Calculated properties

## Lu2O3 (100) covered by Zr3GeO8 (001)
r²SCAN+rVV10 results
work per unit area to separate the interface into two free surfaces: 1.99 J/m2
shortest interfacial contact distance: 2.13 Å
interface dipole: 0.00146 eV

## LaOBr/ZrSeS bilayer
r²SCAN+rVV10 with HSE06 band edges results
band offset CBM(LaOBr) − CBM(ZrSeS): 2.52 eV

## MgO (100) covered by SrMg (100)
r²SCAN+rVV10 results
remark: this method failed a lab check: work of separation
work per unit area to separate the interface into two free surfaces: 0.781 J/m2

## BiTeI/BiOI bilayer
HSE06 with r²SCAN's spin-orbit shift results
theoretical Eg(BiOI): 2.01 eV
theoretical Eg(BiTeI): 1.17 eV

## MgGeP2 (I-42d)
r2SCAN results
theoretical min. direct gap: 1.73 eV
experiment: MgGeP2 (sphalerite, F-43m): band gap 2.0 eV

## SiTe (R3m)
r²SCAN+rVV10 results
B0: 42 GPa

## LiCoO2 (10-14)/SrTiO3 (110) heterojunction, fit 2
r²SCAN+rVV10 with HSE06 band edges results
band offset VBM(LiCoO2) − VBM(SrTiO3): 0.906 eV
band offset CBM(LiCoO2) − CBM(SrTiO3): 1.82 eV

## In3GaN4 (Cm)
r2SCAN results
volume per atom: 14 Å^3/atom

## ZrSe2 (0001) covered by SrAgP (0001)
r²SCAN+rVV10 results
work per unit area to separate the interface into two free surfaces: 0.948 J/m2
shortest interfacial contact distance: 2.92 Å
interface dipole: -3.45 eV

## P4/mmm FePd(001) on I4/mmm In(110)
r²SCAN+rVV10 results
work per unit area to separate the interface into two free surfaces: 2.41 J/m2
shortest interfacial contact distance: 2.68 Å
interfacial contact potential: 0.593 eV

## Nd2ScSi2(110) (P4/mbm)
r2SCAN results
work function Φ: 2.9 eV

## Ti2GaGe3 (Amm2)
r2SCAN results
modulus of elasticity in shear: 86 GPa
modulus of elasticity: 209 GPa

## Ag2SeO4 (001) covered by Ag (111)
r²SCAN+rVV10 results
shortest interfacial contact distance: 2.52 Å
interface dipole: -1.37 eV

## Ar (100) covered by Sb2Se3 (100)
r²SCAN+rVV10 results
work per unit area to separate the interface into two free surfaces: 0.0938 J/m2
shortest interfacial contact distance: 3.78 Å
interface dipole: 0.119 eV

## GaAs/AlAsP (25% P) grown on In0.5625Ga0.4375P(001)
HSE06 + spin-orbit coupling results
band offset CBM(AlAs0.75P0.25) − CBM(GaAs): 0.00532 eV
band offset VBM(GaAs) − VBM(AlAs0.75P0.25): 0.659 eV
theoretical Eg(GaAs): 1.21 eV
theoretical Eg(AlAs0.75P0.25): 1.88 eV

## Ba3As14 (010) covered by ZrIr3 (110)
r²SCAN+rVV10 results
remark: this method failed a lab check: work of separation
work per unit area to separate the interface into two free surfaces: 3.29 J/m2

## P4/nmm CaHBr(001) on I-42d CuGaSe2(110)
r²SCAN+rVV10 results
work per unit area to separate the interface into two free surfaces: 0.215 J/m2
shortest interfacial contact distance: 3.55 Å
interface dipole: -0.0371 eV

## AlGaN2 (100) [wurtzite (11-20)]/SiO2 (101) [P41212] heterojunction
r²SCAN+rVV10 with HSE06 band edges results
band offset VBM(AlGaN2) − VBM(SiO2): 2.44 eV
band offset CBM(AlGaN2) − CBM(SiO2): -0.729 eV

## RbSmSe2 (11-20) covered by SrNb4O6 (001)
r²SCAN+rVV10 results
shortest interfacial contact distance: 2.32 Å
interface dipole: -0.605 eV

## Mg3Sb2 (0001) covered by TiN (100)
r²SCAN+rVV10 results
shortest interfacial contact distance: 2.15 Å
interface dipole: -0.103 eV

## Pnma CaTiO3(010) on Pnma CaMnO3(010)
r²SCAN+rVV10 results
work per unit area to separate the interface into two free surfaces: 3.55 J/m2
shortest interfacial contact distance: 1.88 Å
interface dipole: -3.34 eV

## Ca-terminated orthorhombic perovskite-type CaZrO3 (010)/Mo (110) interface
r²SCAN+rVV10 results
remark: this method failed a lab check: a work of adhesion's change between two substrates
reversible work per unit area to separate the interface into two free surfaces: 1.38 J/m2
Wad (capped at 2γ_metal): 1.38 J/m2
contact angle θ: 126 deg

## Cu3PSe4 (110) covered by ZrRu (100)
r²SCAN+rVV10 results
shortest interfacial contact distance: 2.56 Å
interface dipole: -0.247 eV

## BaGeO3/KNbO3 grown on KNbO3(001)
a dielectric-dependent hybrid + spin-orbit coupling results
remark: this method failed a lab check: barrier for electrons
band offset CBM(KNbO3) − CBM(BaGeO3): 1.04 eV